Crystal  Case  Theory  Remark  Result
InGaZnO4 (R3m) with Lu on 11.1% of the Ga sites (1.4×10²¹ cm⁻³)  crystal with Ga and Zn in separate layers, periodic array of neutral dopants, at the undoped r2SCAN lattice, no spin-orbit coupling  r2SCAN  not checked against measurements  electron–dopant coupling strength (RMS matrix element × cell volume, Δk = 0.73 Å⁻¹, 1.51 eV from the CB edge) 48 eV Å³
InSb (space group F-43m) doped with 9.0×10²⁰ cm⁻³ N occupying 6.25% of the Sb sublattice  periodic array of neutral dopants, at the undoped r2SCAN+rVV10 lattice, no spin-orbit coupling  LAK on r2SCAN geometries  not checked against measurements; the doped cell's gap is inverted; the doped cell is a semimetal  electron–dopant coupling strength (RMS matrix element × cell volume, Δk = 0.96 Å⁻¹, 0.72 eV from the CB edge) 170 eV Å³
Si3Ge in the P-4m2 structure with 1.04% substitution of Si by Te (3.8×10²⁰ cm⁻³)  ordered alloy, periodic array of neutral dopants, site beside 2 Si and 2 Ge, at the undoped r2SCAN lattice, site symmetry mm2, no spin-orbit coupling  TASK on r2SCAN geometries  not checked against measurements; another form is close in energy, and other methods may prefer it  electron–dopant coupling strength (RMS matrix element × cell volume, Δk = 0.57 Å⁻¹, 0.21 eV from the CB edge) 21 eV Å³
ZnO (P63mc) with S on 1.39% of the O sites (5.9×10²⁰ cm⁻³)  periodic array of neutral dopants, at the undoped r2SCAN lattice, no spin-orbit coupling  r2SCAN  not checked against measurements  electron–dopant coupling strength (RMS matrix element × cell volume, Δk = 0.40 Å⁻¹, 0.54 eV from the CB edge) 44 eV Å³
2H-MoS2 (space group P63/mmc) with I replacing 2.08% of the S atoms (7.7×10²⁰ cm⁻³)  bulk layered crystal, periodic array of neutral dopants, at the undoped r2SCAN+rVV10 lattice, no spin-orbit coupling  r2SCAN on r2SCAN+rVV10 geometries  not checked against measurements; its carriers are neither clearly free nor bound  electron–dopant coupling strength (RMS matrix element × cell volume, Δk = 1.32 Å⁻¹, 0.00 eV from the CB edge) 10 eV Å³
anatase TiO2 (I41/amd) with F/(F+O) = 1.56% (9.1×10²⁰ cm⁻³)  periodic array of neutral dopants, at the undoped r2SCAN lattice, no spin-orbit coupling  r2SCAN  not checked against measurements  electron–dopant coupling strength (RMS matrix element × cell volume, Δk = 0.66 Å⁻¹, 0.12 eV from the CB edge) 6 eV Å³
GaN (P63mc) at a doping level of 1.2×10²¹ cm⁻³ (2.78% substitution of Ga by Zr)  periodic array of neutral dopants, at the undoped r2SCAN lattice, no spin-orbit coupling  TASK on r2SCAN geometries  not checked against measurements  electron–dopant coupling strength (RMS matrix element × cell volume, Δk = 0.61 Å⁻¹, 1.21 eV from the CB edge) 17 eV Å³
GaN (P63mc) with Al on 2.78% of the Ga sites (1.2×10²¹ cm⁻³)  periodic array of neutral dopants, at the undoped r2SCAN lattice, no spin-orbit coupling  HSE06 on r2SCAN geometries  not checked against measurements  electron–dopant coupling strength (RMS matrix element × cell volume, Δk = 0.61 Å⁻¹, 1.21 eV from the CB edge) 17 eV Å³
ZnO (P63mc) at a doping level of 1.2×10²¹ cm⁻³ (2.78% substitution of Zn by P)  periodic array of neutral dopants, at the undoped r2SCAN lattice, site symmetry m, no spin-orbit coupling  r2SCAN  not checked against measurements; another form is close in energy, and other methods may prefer it  electron–dopant coupling strength (RMS matrix element × cell volume, Δk = 0.60 Å⁻¹, 1.05 eV from the CB edge) 140 eV Å³
R3m phase of InGaZnO4 with tin impurities occupying 4% of the zinc lattice sites (4.9×10²⁰ per cm³)  crystal with Ga and Zn in separate layers, periodic array of neutral dopants, at the undoped r2SCAN lattice, no spin-orbit coupling  LAK on r2SCAN geometries  not checked against measurements  electron–dopant coupling strength (RMS matrix element × cell volume, Δk = 0.50 Å⁻¹, 0.80 eV from the CB edge) 230 eV Å³
2H-WS2 (P63/mmc) with Te on 2.08% of the S sites (7.7×10²⁰ cm⁻³)  bulk layered crystal, periodic array of neutral dopants, at the undoped r2SCAN+rVV10 lattice, no spin-orbit coupling  HSE06 on r2SCAN+rVV10 geometries  not checked against measurements  electron–dopant coupling strength (RMS matrix element × cell volume, Δk = 0.66 Å⁻¹, 0.00 eV from the CB edge) 23 eV Å³
R3m phase of InGaZnO4 with boron impurities occupying 6.25% of the zinc lattice sites (7.7×10²⁰ per cm³)  crystal with Ga and Zn in separate layers, periodic array of neutral dopants, at the undoped r2SCAN lattice, site symmetry m, no spin-orbit coupling  TASK on r2SCAN geometries  not checked against measurements; another form is close in energy, and other methods may prefer it  electron–dopant coupling strength (RMS matrix element × cell volume, Δk = 0.60 Å⁻¹, 1.09 eV from the CB edge) 15 eV Å³